Computed values

## double perovskite Ba$_{2}$NaO$_{6}$I
DFT-HSE06 results
computed E$_{g}$: 4.56 eV

## PdPtAgZn [I4/mmm]
DFT-HSE06 results
computed E$_{g}$: 0.00 eV

## Na$_{2}$SbO$_{3}$F [I4mm]
WC results
computed E$_{g}$: 1.61 eV

## NiCu2Si [I-4m2]
DFT-r2SCAN results
computed E$_{g}$: 0.00 eV

## Rh2PtGa [P4/mmm]
DFT-PBEsol results
computed E$_{g}$: 0.00 eV

## AgPd$_{2}$W [P4/mmm], -0.75% biaxial strain in the (001) plane
DFT-HSE06 results
computed E$_{g}$: 0.00 eV

## La$_{2}$MgSiO$_{6}$ [I4/m], +1.2% biaxial strain in the (001) plane
DFT-PBEsol results
computed E$_{g}$: 3.60 eV

## Cu3Au-type Ir$_{3}$Hf
HSEsol results
computed E$_{g}$: 0.00 eV

## rock-salt BaO
DFT-r2SCAN results
computed E$_{g}$: 2.37 eV
experiment: band gap 3.8 eV

## AlAgSTe [I2$_{1}$2$_{1}$2$_{1}$]
HISS results
computed E$_{g}$: 2.32 eV

## Sn2PbSi [P3m1], at 4.5 GPa
BEEF-vdW results
computed E$_{g}$: 0.00 eV

## ordered CuGaSe$_{1.5}$Te$_{0.5}$ [C2], +2.4% shear strain between [100] and [010]
DFT-HSE06 results
computed E$_{g}$: 1.28 eV

## LiCaCoH6 [F-43m]
DFT-HSE06 results
computed E$_{g}$: 4.50 eV

## ordered Cs$_{1.5}$K$_{0.5}$Pb$_{2}$O$_{3}$ [R3]
GW (G0W0@r²SCAN) results
computed E$_{g}$: 2.78 eV

## Zn5Se3STe [Cm]
vdW-DF3-opt1 results
computed E$_{g}$: 0.84 eV

## CdRbClBr$_{2}$ [P2$_{1}$/m]
TASK results
computed E$_{g}$: 4.90 eV

## VTaN$_{2}$ [P31m], on the lattice of TaNbN2
HISS results
remark: doubtful
computed E$_{g}$: 0.31 eV

## CsCl$_{2}$ [C2/m]
GW (G0W0@r²SCAN) results
computed E$_{g}$: 4.90 eV

## CdHg3O4 [Pm], +2% biaxial strain in the (010) plane
HSEsol+SOC results
computed E$_{g}$: 1.16 eV

## Hf2ZrTiN4 [P4mm]
DFT-r2SCAN results
computed E$_{g}$: 0.00 eV

## zinc-blende MgSe [F$\bar{4}$3m], +3% biaxial strain in the (110) plane
WC results
computed E$_{g}$: 2.13 eV
experiment: unstrained MgSe (zincblende, F-43m): band gap 4.0 eV

## CaGeBr4 [C2/m]
DFT (LDA) results
computed E$_{g}$: 2.47 eV

## AgP2 [P21/c], -1% biaxial strain in the (100) plane
evGW0@r²SCAN results
computed E$_{g}$: 0.97 eV

## CuRhZrSc [F$\bar{4}$3m], at 12 GPa
DFT-HSE06 results
computed E$_{g}$: 0.00 eV